First-principles data

| Compound | Symmetry | measured | Functional | Result |
|---|---|---|---|---|
| YPt₂Ge | Pnma | - | DFT-r2SCAN | D_calc 12.56 g/cm^3; decomposition energy (negative if stable) -18 meV atom⁻¹; cohesive energy Ec 5.93 eV atom⁻¹; DOS at the Fermi level 0.32 per eV per atom |
| Sc₁₅In₃₂SbO₇₂ | P3 | - | DFT-r2SCAN | D_calc 6.23 g/cm^3; decomposition energy (negative if stable) 51 meV atom⁻¹; cohesive energy Ec 5.29 eV atom⁻¹ |
| scandium digermanate | Fd3̄m | - | DFT-r2SCAN | D_calc 5.20 g/cm^3; decomposition energy (negative if stable) -8 meV atom⁻¹; cohesive energy Ec 6.02 eV atom⁻¹ |
| stannite CZGeS | - | density 4.354 g/cm³ (stannite, 300 K, X-ray) | r2SCAN+rVV10 | D_calc 4.46 g/cm^3; decomposition energy (negative if stable) -2 meV atom⁻¹; cohesive energy Ec 3.85 eV atom⁻¹ |
| hafnium indium carbide MAX phase | - | density 11.57 g/cm³ (theoretical density from lattice parameters) | r2SCAN+rVV10 | D_calc 11.54 g/cm^3; decomposition energy (negative if stable) -34 meV atom⁻¹; cohesive energy Ec 6.77 eV atom⁻¹; DOS at the Fermi level 0.23 per eV per atom |
| Y₆MnBi₂ | P6̄2m | - | r2SCAN+rVV10 | D_calc 6.44 g/cm^3; decomposition energy (negative if stable) -48 meV atom⁻¹; cohesive energy Ec 4.44 eV atom⁻¹; DOS at the Fermi level 0.30 per eV per atom |
| Pr₂C₂S | C2/c | - | r2SCAN+rVV10 | D_calc 5.67 g/cm^3; decomposition energy (negative if stable) -22 meV atom⁻¹; DOS at the Fermi level 0.26 per eV per atom |
| Ca₇Sc₁₆RhSe₃₂ | P1̄ | - | HSEsol | D_calc 4.44 g/cm^3; decomposition energy (negative if stable) 42 meV atom⁻¹ |
| Li₃W₄O₄(PO₄)₅ | Cc | - | r2SCAN+U | D_calc 4.51 g/cm^3; decomposition energy (negative if stable) 34 meV atom⁻¹ |
| perovskite CaNbO₃ | - | - | DFT-r2SCAN | D_calc 4.92 g/cm^3; decomposition energy (negative if stable) 62 meV atom⁻¹; cohesive energy Ec 6.47 eV atom⁻¹; DOS at the Fermi level 0.33 per eV per atom |
| Na₂ZrS₃ | C2/m | - | r2SCAN+rVV10 | D_calc 3.12 g/cm^3; decomposition energy (negative if stable) -64 meV atom⁻¹; cohesive energy Ec 4.64 eV atom⁻¹ |
| La₂₄Ti₇SbO₄₈ | Cm | - | DFT-HSE06 | D_calc 5.83 g/cm^3; decomposition energy (negative if stable) 80 meV atom⁻¹ |
| NdSbSe | P4/nmm | - | r2SCAN+rVV10 | D_calc 7.14 g/cm^3; decomposition energy (negative if stable) -85 meV atom⁻¹; DOS at the Fermi level 0.08 per eV per atom |
| LiAu₅Zn₂ | Pbam | - | DFT-r2SCAN | D_calc 14.64 g/cm^3; decomposition energy (negative if stable) 14 meV atom⁻¹; cohesive energy Ec 2.99 eV atom⁻¹; DOS at the Fermi level 0.26 per eV per atom |
| hexagonal rhenium diboride | P6₃/mmc | density 12.68 g/cm³ (hexagonal, theoretical density from lattice) | DFT-r2SCAN | D_calc 12.68 g/cm^3; decomposition energy (negative if stable) -92 meV atom⁻¹; cohesive energy Ec 7.10 eV atom⁻¹; DOS at the Fermi level 0.20 per eV per atom |
| BaCdO2 | Pnma | - | DFT-r2SCAN | D_calc 6.91 g/cm^3; decomposition energy (negative if stable) -23 meV atom⁻¹; cohesive energy Ec 4.24 eV atom⁻¹ |